1. Ti3InC2 MAX phase, dilute Ni impurity: r²SCAN heat of solution of Ni 0.60 eV, heat of solution of Ni at saturation 1.11 eV, change of volume by one atom of Ni -7.4 Å³
2. Ir2Si in Pnma, dilute Ni impurity: r²SCAN heat of solution of Ni 0.05 eV, heat of solution of Ni at saturation 0.09 eV, change of volume by one atom of Ni -3.0 Å³